DFT results

Crystal	System	Functional	Result
rock-salt Al0.67Sc0.33N co-doped with 8.33 at.% Zn and 8.33 at.% Si (cation basis)	zero pressure, one Al24Sc16Si4Zn4N48 SQS	r2SCAN+rVV10	effective coordination number (ECN) of Si 5.5; mean bond length around Si 1.960 Å; effective coordination number (ECN) of N 5.5; mean bond length around N 2.082 Å
monoclinic (P21/c) HfO2 with Si on 3.12% of the cation sites and Ce on 3.12% of the cation sites	stress-free, one quasi-random Hf30SiCeO64 cell	r2SCAN+rVV10	effective coordination number (ECN) of Si 4.9; mean bond length around Si 1.788 Å; effective coordination number (ECN) of Hf 6.6; mean bond length around Hf 2.121 Å; effective coordination number (ECN) of Ce 6.5; mean bond length around Ce 2.238 Å